## Au2CuZn (#123)
SOGGA results
DOS within ~0.2 eV of EF: 0.277 states/eV per atom
elastic modulus C11: 169.2 GPa
elastic modulus C12: 161.9 GPa
elastic modulus C13: 165.7 GPa
elastic modulus C33: 160.0 GPa
elastic modulus C44: 77.70 GPa

## Ti3S2Te4 (#156), at p = 6 GPa
BEEF-vdW results
remark: doubtful: the average over energy may be far from the value at the Fermi level itself, and can even change the other way
DOS within ~0.2 eV of EF: 0.466 states/eV per atom

## Pt3Cd (#221)
SCAN results
DOS within ~0.2 eV of EF: 0.918 states/eV per atom

## W2GaC (#194), at p = 6 GPa
WC results
DOS within ~0.2 eV of EF: 0.521 states/eV per atom

## MgNi3S4 (P-43m), +1.5% shear strain between [001] and [110]
HSE06 results
DOS within ~0.2 eV of EF: 0.537 states/eV per atom
strain energy per atom: 0.120 meV per atom
tangential stress: 0.170 GPa

## TiCuAl2 (#225)
r2SCAN results
DOS within ~0.2 eV of EF: 0.766 states/eV per atom
avg. Fermi velocity vF: 3.052 10⁵ m/s

## YPtAu2 (#123)
r2SCAN results
DOS within ~0.2 eV of EF: 0.609 states/eV per atom
avg. Fermi velocity vF: 5.202 10⁵ m/s

## TaNb2Mn3 (#123)
HSE06 results
DOS within ~0.2 eV of EF: 0.184 states/eV per atom

## Pd4AuIn (#12)
HSE06 results
DOS within ~0.2 eV of EF: 0.293 states/eV per atom

## Y4In3GaSe2 (#6)
r2SCAN results
DOS within ~0.2 eV of EF: 0.214 states/eV per atom

## ZnNi2Cu3 (#191)
HSE12s results
remark: doubtful: the k-mesh, or the interpolation on it, may be too coarse
DOS within ~0.2 eV of EF: 0.295 states/eV per atom

## Sc2CdGa (Fm-3m), on the lattice of Sc2ZnGa
WC results
DOS within ~0.2 eV of EF: 0.794 states/eV per atom
avg. Fermi velocity vF: 2.549 10⁵ m/s

## ScNi4Au (#216)
LDA results
DOS within ~0.2 eV of EF: 1.021 states/eV per atom

## W3MoRu2 (#123), in the unit cell of Nb3MoRu2
PBEsol results
DOS within ~0.2 eV of EF: 1.416 states/eV per atom
isotropically averaged Drude plasma energy: 5.085 eV
ωp (basal plane): 5.386 eV
free-carrier plasma energy in the c direction: 4.420 eV
direction-averaged ρλ: 7.483 10⁻¹⁶ Ω m²
in-plane ρλ product: 6.452 10⁻¹⁶ Ω m²

## Ca3AgSn2 (#123)
HSE06 results
DOS within ~0.2 eV of EF: 0.370 states/eV per atom

## PrFe2 (#227)
r2SCAN results
remark: doubtful: the run may have ended in a false, metastable or unconverged electronic or spin state
DOS within ~0.2 eV of EF: 2.554 states/eV per atom
DOS spin polarization near EF: 40.71 %
maximum local spin moment: 2.514 μ_B

## Nb3TaMo4 (#123)
r2SCAN results
DOS within ~0.2 eV of EF: 0.572 states/eV per atom

## Zr3Cu2NiGa3 (#189)
HISS results
DOS within ~0.2 eV of EF: 0.302 states/eV per atom

## Mo2MnVPt4 (Cmmm), on the lattice of Ta2MnVPt4
r2SCAN results
remark: doubtful
DOS within ~0.2 eV of EF: 0.633 states/eV per atom
DOS spin polarization near EF: -7.14 %
maximum local spin moment: 3.795 μ_B

## LaNiCu2 (#160)
BLYP results
DOS within ~0.2 eV of EF: 0.570 states/eV per atom
avg. Fermi velocity vF: 3.608 10⁵ m/s

## MoSnSSe3 (P3m1), at 1.5 GPa
r2SCAN+rVV10 results
DOS within ~0.2 eV of EF: 0.256 states/eV per atom

## Ti2CuAl3 (#166), ε_biax = +2.25% in the (11-20) plane
r2SCAN results
DOS within ~0.2 eV of EF: 0.459 states/eV per atom
DOS spin polarization near EF: -43.91 %
maximum local spin moment: 0.836 μ_B
strain energy per atom: 13.29 meV per atom
average in-plane normal stress (+ tensile, − compressive): 6.009 GPa

## Ti2HfZn (I4/mmm), on the lattice of Ti2NbZn
LDA results
DOS within ~0.2 eV of EF: 0.736 states/eV per atom
avg. Fermi velocity vF: 2.608 10⁵ m/s

## Y5B (#166)
LDA results
remark: doubtful: the average over energy may be far from the value at the Fermi level itself, and can even change the other way
DOS within ~0.2 eV of EF: 1.351 states/eV per atom

## Pt4Au (C2/m)
optB88-vdW results
DOS within ~0.2 eV of EF: 1.543 states/eV per atom

## white tin (tin)
optB88-vdW results
DOS within ~0.2 eV of EF: 0.510 states/eV per atom
avg. Fermi velocity vF: 12.02 10⁵ m/s

## TaRh7 (#225)
HSE06 results
DOS within ~0.2 eV of EF: 0.781 states/eV per atom
Hill shear modulus: 171.4 GPa
Young's modulus E in the Hill approximation: 429.9 GPa
elastic modulus C11: 460.8 GPa
elastic modulus C12: 206.6 GPa
elastic modulus C44: 209.4 GPa

## CaLaRu2Sn2 (#99), ε_biax = +4.5% in the (001) plane
PBEsol results
DOS within ~0.2 eV of EF: 0.626 states/eV per atom
strain energy per atom: 51.31 meV per atom
average in-plane normal stress (+ tensile, − compressive): 7.315 GPa

## EuGe2-type barium disilicide
LDA results
DOS within ~0.2 eV of EF: 0.353 states/eV per atom
avg. Fermi velocity vF: 6.020 10⁵ m/s

## BaAuZn2 (#166), in the unit cell of BaPdZn2
PBEsol results
DOS within ~0.2 eV of EF: 0.683 states/eV per atom
avg. Fermi velocity vF: 5.194 10⁵ m/s

## BaSrZn (#123), in the unit cell of BaCaZn
r2SCAN results
DOS within ~0.2 eV of EF: 0.861 states/eV per atom
isotropically averaged Drude plasma energy: 3.581 eV
ωp (basal plane): 3.843 eV
free-carrier plasma energy in the c direction: 2.990 eV
direction-averaged ρλ: 18.22 10⁻¹⁶ Ω m²
in-plane ρλ product: 15.85 10⁻¹⁶ Ω m²

## Ni2Si (dinickel silicide) (#225), in the unit cell of Ir2Si
SCAN+rVV10 results
DOS within ~0.2 eV of EF: 0.562 states/eV per atom
avg. Fermi velocity vF: 5.117 10⁵ m/s
DOS spin polarization near EF: 25.91 %
maximum local spin moment: 0.185 μ_B